Crystal, Symmetry, Case, Functional, Surface energy per unit area [J/m²]
Ta3W2SiB2, "I4cm, tetragonal", (112) surface, DFT (r2SCAN), 3.1
ThNi2RuBe2, "Cmmm, orthorhombic", "(010) surface, without spin polarization", DFT (r2SCAN), 2.2
PaNi2OsBe2, "Cmmm, orthorhombic", "(111) surface, without spin polarization", DFT (LDA), 2.7
ZrNi3Be2, "Cmmm, orthorhombic", "(010) surface, without spin polarization", DFT (LDA), 2.5
ZnIn2SnP4, I-42m, (110) surface, DFT (r2SCAN), 0.8
Ti6IrGa, Pm-3, (111) surface, DFT-PBEsol, 2.2
Lu2Ti4Ga3N3, "Cmcm, orthorhombic", (310) surface, DFT-PBEsol, 1.8
Lu2Hf4Ga3C3, "Cmcm, orthorhombic", (110) surface, DFT (r2SCAN), 2.1